Computed values

PBEsol+SOC run on ZnO2 (Pa-3, cubic), Cu-on-Zn substitution, 1 out of 16 finished: total spin moment per cell = 0.997 μ_B, largest on-site spin moment = 0.511 μ_B, largest absolute orbital contribution to an atom's magnetic moment = 0.062 μ_B
r2SCAN+D3(BJ) run on LiVN2 (I-42d), Sn substituting for V, 1 in 10 finished: total spin moment per cell = 1 μ_B, largest on-site spin moment = 0.074 μ_B
r2SCAN run on Cs2IrPdO6 (P-3m1, trigonal), neutral Cs interstitial, 30 atoms per supercell (remark: not the ground state) finished: total spin moment per cell = 8 μ_B, largest on-site spin moment = 1.216 μ_B
PBE0 run on SrRu2O6 (P-31m, trigonal), Cl-on-O substitution, 1 out of 18 finished: total spin moment per cell = 5 μ_B, largest on-site spin moment = 1.743 μ_B